Calculated properties

MoO2I2* + H* → MoO2I* + HI* on Mo(110) was studied in harmonic transition-state theory on rev-vdW-DF2 (remark: this method missed its lab check on barriers; no saddle, and the path may rise further), where its lg(k_f/s⁻¹) at 200 °C, site-normalised, unit coverages equals -10.3, its lg(k_f/s⁻¹) at 300 °C, site-normalised, unit coverages equals -6.1 and its lg(k_f/s⁻¹) at 400 °C, site-normalised, unit coverages equals -3.1.
Within harmonic transition-state theory on r2SCAN+rVV10//rev-vdW-DF2, NH2NH(ads) → NH2N(ads) + H(ads) on the Ru(0001) surface (remark: the same calculation in rev-vdW-DF2 missed its lab check on barriers) is found to have a decadic logarithm of the forward rate coefficient in s⁻¹ at 200 °C of 1.2, a decadic logarithm of the forward rate coefficient in s⁻¹ at 300 °C of 3.4, a decadic logarithm of the forward rate coefficient in s⁻¹ at 400 °C of 4.9 and a log10 k_b (s⁻¹ per site, unit coverages) at 300 °C of -0.6.
the reaction HCO* → CH* + O* on Rh(111) was studied in harmonic transition-state theory on r2SCAN+rVV10//rev-vdW-DF2 (remark: the same calculation in rev-vdW-DF2 missed its lab check on barriers; the slab's lower magnetic state isn't used), where its decadic logarithm of the forward rate coefficient in s⁻¹ at 200 °C equals -0.9, its decadic logarithm of the forward rate coefficient in s⁻¹ at 300 °C equals 1.5, its decadic logarithm of the forward rate coefficient in s⁻¹ at 400 °C equals 3.2 and its log10 k_b (s⁻¹ per site, unit coverages) at 300 °C equals -2.9.
Within harmonic transition-state theory on r2SCAN+rVV10//rev-vdW-DF2, fluorine-assisted activation H2* + F* → HF* + H* on Ir(111) precovered with 7.8 F per nm² (supercell area of 1.03 nm²) (remark: the same calculation in rev-vdW-DF2 missed its lab check on clean surfaces' barriers; an adsorbed state may be short-lived; may be too fast, as any rise to the separated fragments isn't counted) is found to have a lg(k_f/s⁻¹) at 200 °C, site-normalised, unit coverages of 11.2, a lg(k_f/s⁻¹) at 300 °C, site-normalised, unit coverages of 11.4 and a lg(k_f/s⁻¹) at 400 °C, site-normalised, unit coverages of 11.5.